{"compound": "monoclinic Nb1 Pt2 S3 Se3", "space_group": "Cm", "method": "DFT (LDA)", "remark": "doubtful: it includes the strain energy of another functional's geometry", "formation enthalpy [eV per atom]": -0.6}
{"compound": "In6BiSbTe4", "space_group": "C2/m", "method": "PET-OMAD-S (machine-learned potential)", "formation enthalpy [eV per atom]": -0.2}
{"compound": "Li2LaLuTe4", "space_group": "P2/m", "method": "AM05", "formation enthalpy [eV per atom]": -1.3}
{"compound": "Ta8Al2SiGe", "space_group": "P422", "method": "DFT (LDA)", "formation enthalpy [eV per atom]": -0.3}
{"compound": "monoclinic As1 Bi3 P2", "space_group": "Cm", "method": "rVV10", "formation enthalpy [eV per atom]": 0.1}
{"compound": "SrWS4", "space_group": "I41/a", "method": "DFT (PBEsol)", "formation enthalpy [eV per atom]": -1.0}
{"compound": "SrMgS4", "space_group": "I222", "method": "r2SCAN+D3(BJ)-ATM", "formation enthalpy [eV per atom]": -1.4}
{"compound": "tetragonal ordered Mg₀.₈Cd₀.₂S", "space_group": "I4̄m2", "method": "DFT (PBEsol)", "formation enthalpy [eV per atom]": -1.3}
{"compound": "tetragonal ordered KAl₀.₅Ga₀.₅Se₂", "space_group": "I4̄", "method": "DFT (PBEsol)", "formation enthalpy [eV per atom]": -1.0}
{"compound": "monoclinic Br2 Hf2 Hg1 I2", "space_group": "C2/m", "method": "r2SCAN+rVV10", "remark": "doubtful: it includes the strain energy of another functional's geometry", "formation enthalpy [eV per atom]": -1.1}
{"compound": "thortveitite-type Sc₂Ge₂O₇", "space_group": "C2/m", "method": "hybrid DFT (HSE06)", "formation enthalpy [eV per atom]": -2.7}
{"compound": "hexagonal Cu3 In1 Pd2", "space_group": "P6̄2m", "method": "DFT (LDA)", "formation enthalpy [eV per atom]": -0.2}
{"compound": "tetragonal Au3 Nb1 W2", "space_group": "P4/mmm", "method": "DFT (r2SCAN)", "formation enthalpy [eV per atom]": 0.3}
{"compound": "Mg2Zn3Se2Te3", "space_group": "R3m", "method": "DFT (LDA)", "formation enthalpy [eV per atom]": -0.7}
{"compound": "rhombohedral Hg2 S1 Te6 Zn5", "space_group": "R3m", "method": "DFT (PBEsol)", "formation enthalpy [eV per atom]": -0.3}
{"compound": "ReO3-type CaHfF₆", "method": "SevenNet-l3i5 (machine-learned potential)", "formation enthalpy [eV per atom]": -4.0}
{"compound": "GaBF4", "space_group": "I-42m", "method": "DFT (r2SCAN)", "formation enthalpy [eV per atom]": -2.6}
{"compound": "triclinic Al1 Ge1", "space_group": "P1̄", "method": "DFT (LDA)", "formation enthalpy [eV per atom]": 0.0}
{"compound": "TaVGe2Si2", "space_group": "Amm2", "method": "DFT (LDA)", "formation enthalpy [eV per atom]": -0.3}
{"compound": "monoclinic Al1 C4 Ta2 Ti1", "space_group": "P2/m", "method": "r2SCAN+D3(BJ)+SOC", "formation enthalpy [eV per atom]": -0.6}
{"compound": "trigonal Al1 S1 Sb1 Si1", "space_group": "P3m1", "method": "rev-vdW-DF2", "formation enthalpy [eV per atom]": -0.4}
{"compound": "hexagonal ordered NaAgSe₀.₅Te₀.₅", "space_group": "P6̄m2", "method": "DFT (r2SCAN)", "formation enthalpy [eV per atom]": -0.7}
{"compound": "rhombohedral C1 S1 Ti2", "space_group": "R3m", "method": "WC", "formation enthalpy [eV per atom]": -1.3}
{"compound": "hexagonal As1 Au1 Ba1", "space_group": "P6₃/mmc", "method": "DFT (r2SCAN)", "formation enthalpy [eV per atom]": -1.1}